slab model of the monoclinic Hf$_{0.5}$Zr$_{0.5}$O$_2$ (010) surface (P21/c, free-standing, 6 cation layers), ordering: alternating Hf/Zr planes, biaxial strain: -3%, adsorbates: none
functional: r²SCAN+rVV10
remark: not checked against measurements
bulk in-plane stress parallel to the 4.95 Å cell axis at the film's strain (negative if compressive): -8.73 GPa
σ$_{yy}$ of the identically strained bulk (in-plane y ⊥ 4.95 Å lattice vector, tensile > 0): -7.94 GPa
absolute in-plane shear stress of the equally strained bulk along the 4.95 Å lattice vector: 2.96 GPa
surface stress f$_{xx}$ (x along the 4.95 Å cell edge, tensile > 0): -1.63 N/m
surface stress f$_⊥$ (perpendicular to the 4.95 Å cell edge, positive for tension): 0.41 N/m
absolute shear surface stress along the 4.95 Å lattice vector: 0.43 N/m